Computed values

- Rh5TiSc2B2 (P4/mbm), selenium substituting for boron (SeB), sublattice concentration 1/8: HSE06 (remark: doubtful: it includes the strain energy of another functional's geometry) energy of substitution 1.78 eV
- InPt2Ba5 (Fmmm), zinc substituting for indium (ZnIn), sublattice concentration 1/4: PBEsol energy of substitution 0.83 eV
- ordered Hf0.5Zr0.5Cr2 (F-43m), scandium substituting for hafnium (ScHf), sublattice concentration 1/4: HSE06 energy of substitution 0.79 eV
- Ca2Au3InGa4 (P-4m2), Al substituting for In, 1 in 4: r²SCAN+SOC (remark: doubtful: it includes the strain energy of another functional's geometry) energy of substitution -0.21 eV
- β-MoGe2 (I4/mmm), cadmium substituting for molybdenum (CdMo), sublattice concentration 1/9: r²SCAN energy of substitution 3.35 eV
- Mo2V2STe7 (P3m1), Al substituting for V (6-fold site), 1 in 6: rVV10 energy of substitution 1.43 eV
- A15 V3Sn (Pm-3n), In substituting for V, 1 in 24: MACE-MPA-0 (machine-learned potential) energy of substitution 1.22 eV
- NbAs2 (C2/m), cobalt substituting for arsenic (CoAs) (8-fold site), sublattice concentration 1/24: TM (remark: doubtful: it includes the strain energy of another functional's geometry) energy of substitution 3.00 eV
- rhombohedral perovskite CuLaO3, bromine substituting for copper (BrCu), sublattice concentration 1/8: MACE-MPA-0 (machine-learned potential) energy of substitution 2.79 eV
- TaZr2Se6 (P-1), antimony substituting for selenium (SbSe) (next to 2 Ta and 1 Zr), sublattice concentration 1/24: rev-vdW-DF2 (remark: doubtful: it includes the strain energy of another functional's geometry) energy of substitution 1.92 eV
- CoSi4 (I4/mmm), palladium substituting for cobalt (PdCo), sublattice concentration 1/5: r²SCAN energy of substitution 1.34 eV
- Zr3SSe3Te2 (P3m1), antimony substituting for tellurium (SbTe) (site 1 of 2), sublattice concentration 1/8: r²SCAN+SOC (remark: doubtful: it includes the strain energy of another functional's geometry) energy of substitution 1.49 eV
- A15 NiV3, titanium substituting for vanadium (Ti_V), sublattice concentration 1/24: PET-MAD-S 1.6 (machine-learned potential) energy of substitution 0.05 eV
- VNb2Ta3C6 (P3m1), scandium substituting for tantalum (Sc_Ta) (site 2 of 3), sublattice concentration 1/12: SG4 (remark: doubtful: it includes the strain energy of another functional's geometry) energy of substitution -0.63 eV
- anti-K2NiF4-type Bi2Ca4O, selenium substituting for bismuth (SeBi), sublattice concentration 1/10: PBEsol (remark: doubtful) energy of substitution -0.81 eV
- MoO3-II, phosphorus substituting for molybdenum (PMo), sublattice concentration 1/8: r²SCAN+rVV10 energy of substitution 3.10 eV